Q: What does r2SCAN give for SrRh2Ge2 (strontium rhodium germanide) [I4/mmm, tetragonal]?
A: The partial DOS of Sr 4d states at E_F per eV and Sr atom is 0.20, the partial DOS of Rh 4d states at E_F per eV and Rh atom is 0.27, the partial DOS of Ge 4s states at E_F per eV and Ge atom is 0.031 and the partial DOS of Ge 4p states at E_F per eV and Ge atom is 0.21.

Task: estimate the r2SCAN result for Sr2CaTaO6 (strontium calcium tantalum oxide) [P21/c, monoclinic].
Answer: partial DOS of Sr 4d states at E_F per eV and Sr atom 0.047, partial DOS of Ca 3d states at E_F per eV and Ca atom 0.034, partial DOS of Ta 5d states at E_F per eV and Ta atom 0.012 and partial DOS of O 2p states at E_F per eV and O atom 0.66

Task: estimate the r2SCAN result for the Sc-Au-Al compound ScAu4Al3 [R-3m, rhombohedral].
Answer: partial DOS of Sc 3d states at E_F per eV and Sc atom 0.96, partial DOS of Au 5d states at E_F per eV and Au atom 0.089 and partial DOS of Al 3p states at E_F per eV and Al atom 0.35

Q: What does r2SCAN give for the Zr-Ni-Al compound Zr3Ni8Al [R3m, rhombohedral]?
A: The partial DOS of Zr 4d states at E_F per eV and Zr atom is 0.59, the partial DOS of Ni 3d states at E_F per eV and Ni atom is 0.59 and the partial DOS of Al 3p states at E_F per eV and Al atom is 0.44.

Task: estimate the r2SCAN result for ordered Mg0.5Zn0.5Ni [I4/mmm, tetragonal].
Answer: partial DOS of Ni 3d states at E_F per eV and Ni atom 0.27 and partial DOS of Zn 3d states at E_F per eV and Zn atom 0.008

Task: estimate the r2SCAN+rVV10 result for PdAlTe4 (palladium aluminum telluride) [C2/m, monoclinic].
Answer: partial DOS of Pd 4d states at E_F per eV and Pd atom 0.14, partial DOS of Al 3p states at E_F per eV and Al atom 0.086, partial DOS of Te 5s states at E_F per eV and Te atom 0.015 and partial DOS of Te 5p states at E_F per eV and Te atom 0.54

Q: What does r2SCAN give for La4Ga2O (lanthanum gallium oxide) [I4/mmm, tetragonal]?
A: The partial DOS of La 5d states at E_F per eV and La atom is 0.66, the partial DOS of La 4f states at E_F per eV and La atom is 0.10, the partial DOS of Ga 4s states at E_F per eV and Ga atom is 0.020, the partial DOS of Ga 4p states at E_F per eV and Ga atom is 0.40 and the partial DOS of O 2p states at E_F per eV and O atom is 0.015.

Q: What does r2SCAN give for the Sr-Ir-Pd-Ga compound Sr2Ir3PdGa4 [P-4m2, tetragonal]?
A: The partial DOS of Sr 4d states at E_F per eV and Sr atom is 0.26, the partial DOS of Ir 5d states at E_F per eV and Ir atom is 0.41, the partial DOS of Pd 4d states at E_F per eV and Pd atom is 0.15, the partial DOS of Ga 4s states at E_F per eV and Ga atom is 0.063 and the partial DOS of Ga 4p states at E_F per eV and Ga atom is 0.32.

Q: What does r2SCAN give for Ba2Pd6ZnAs (barium palladium zinc arsenide) [C2/m, monoclinic]?
A: The partial DOS of Ba 5d states at E_F per eV and Ba atom is 0.18, the partial DOS of Pd 4d states at E_F per eV and Pd atom is 0.29, the partial DOS of Zn 3d states at E_F per eV and Zn atom is 0.013, the partial DOS of As 4s states at E_F per eV and As atom is 0.021 and the partial DOS of As 4p states at E_F per eV and As atom is 0.92.

Q: What does r2SCAN give for Y6GaAl2 [Immm]?
A: The partial DOS of Y 4d states at E_F per eV and Y atom is 0.58, the partial DOS of Ga 4s states at E_F per eV and Ga atom is 0.016, the partial DOS of Ga 4p states at E_F per eV and Ga atom is 0.12 and the partial DOS of Al 3p states at E_F per eV and Al atom is 0.34.

Q: What does r2SCAN give for RhAg8 [I4/mmm]?
A: The partial DOS of Rh 4d states at E_F per eV and Rh atom is 1.02 and the partial DOS of Ag 4d states at E_F per eV and Ag atom is 0.052.

Q: What does r2SCAN give for Rh9Y3GeB2 [P-3m1, trigonal]?
A: The partial DOS of Y 4d states at E_F per eV and Y atom is 0.060, the partial DOS of Rh 4d states at E_F per eV and Rh atom is 0.85, the partial DOS of Ge 4s states at E_F per eV and Ge atom is 0.001, the partial DOS of Ge 4p states at E_F per eV and Ge atom is 0.020 and the partial DOS of B 2p states at E_F per eV and B atom is 0.019.

Q: What does r2SCAN give for the Y-Ni compound Y5Ni19 [R-3m, rhombohedral]?
A: The partial DOS of Y 4d states at E_F per eV and Y atom is 0.36 and the partial DOS of Ni 3d states at E_F per eV and Ni atom is 0.66.

Task: estimate the r2SCAN result for ScO (scandium oxide) [P63/m, hexagonal].
Answer: partial DOS of Sc 3d states at E_F per eV and Sc atom 0.26 and partial DOS of O 2p states at E_F per eV and O atom 0.018

Q: What does r2SCAN give for Ni3CoSe6 (nickel cobalt selenide) [R3, rhombohedral]?
A: The partial DOS of Ni 3d states at E_F per eV and Ni atom is 0.57, the partial DOS of Co 3d states at E_F per eV and Co atom is 0.54 and the partial DOS of Se 4p states at E_F per eV and Se atom is 0.42.

Q: What does r2SCAN+rVV10 give for PtVSe5 (platinum vanadium selenide) [Cmcm, orthorhombic]?
A: The partial DOS of Pt 5d states at E_F per eV and Pt atom is 0.13, the partial DOS of V 3d states at E_F per eV and V atom is 0.20 and the partial DOS of Se 4p states at E_F per eV and Se atom is 0.21.